- Sr5Mo2N7 (#2): r²SCAN+rVV10 with the gap of HSE06, with independent particles largest principal static electronic refractive index n(0) 2.48, Wemple–DiDomenico oscillator energy 5.6 eV
- palmierite-type Ba3Nb2O8 (#166): r²SCAN with the gap of HSE06, with independent particles largest principal static electronic refractive index n(0) 1.93, Wemple–DiDomenico oscillator energy 9.9 eV
- PbCuAsO4 (P2/c): HSE06+D3 magnetic moment per atom 0.00 μB/atom
- LuZnGaO4 (R3m): r²SCAN0 heat of formation -2.64 eV atom⁻¹
- Pb2Sb2Te4S (#164), temperature: 600, bands: hse06: Boltzmann transport at a constant relaxation time (r²SCAN's bands fitted to HSE06's, without spin-orbit coupling) thermopower of the undoped material at 600 K -64 μV K⁻¹
- AlTa2Se6 (C2/m): r²SCAN+rVV10, with independent particles k_film(365 nm) 0.90, n_film(365 nm) 2.44
- Sr3Sc2Ge3O12 (Ia-3d): r²SCAN calculated E_P at the smallest direct gap 0.72 eV
- Mg2Ni5B4 (#12): r²SCAN density 5.61 g/cc, signed distance to the hull of all other phases (positive above) 210 meV atom⁻¹, cohesive energy 4.84 eV atom⁻¹, total DOS at the Fermi energy 0.45 per eV per atom [experiment: B2MgNi2.5 (alloy, P6222): density = 5.34 g/cm³ (measured density)]
- AgSbTe2 (#166): Meep, on r²SCAN+rVV10 wire-grid polarization extinction ratio (PER) at 365 nm 28.3 dB, wire-grid pass-axis transmission (365 nm) 80 %
- Hg3BeSe4 (#121): HSE calculated minimum vertical gap between the valence and conduction bands 0.76 eV, calculated E_gap with SO coupling 0.64 eV, density 7.49 g/cc, signed distance to the hull of all other phases (positive above) 29 meV atom⁻¹
- oxyvanite (V3O5): r²SCAN heat of formation -2.67 eV atom⁻¹ [experiment: V3O5 (P2/c): formation enthalpy = -1933 kJ/mol, or -2.5043 eV/atom (298 K)]
- MnP-type ZrTe (Pnma): r²SCAN heat of formation -1.01 eV atom⁻¹
- LiAsF6·3H2O (#186): r²SCAN+rVV10 magnetic moment per atom 0.00 μB/atom
- Ca3LaSi8 (#115): r²SCAN mean atomic volume 20.9 Å3/atom
- Li2MgH4 (#65): r²SCAN+rVV10 mean atomic volume 10.0 Å3/atom
- ScOsB2 (Pnma), (210) surface: r²SCAN γ_surf 2.41 J/m2